DFT results

Formula & Case & Functional & Remark & Result \\
\hline
γ-InSe (R3m) with 3.12 at.% of the Se sublattice occupied by Cl (5.3×10^20 cm^-3) & bulk layered solid, neutral supercell doping, In-bonded site (3 neighbors) in the +z half of its layer, frozen undoped r2SCAN+rVV10 lattice, scalar-relativistic (no SOC) & HSE06 on r2SCAN+rVV10 geometries & not checked against measurements & electron–dopant scattering potential (rms matrix element × cell volume) for states 0.94 Å⁻¹ apart and 0.76 eV from the band edge 110 eV Å³ \\
c-In2O3 & Se substitutional on O (Se_O), net spin moment: 1 μB for charge +3, 0 μB for charge +2, metastable defect configuration for charge +3 & DD-r2SCAN & it has rearranged away from the named sites; one charge is never the lowest (negative U); the host itself traps this carrier about as well & (3+/2+) charge transition level above the VBM 0.42 eV; (3+/2+) charge transition level below the CBM 3.10 eV \\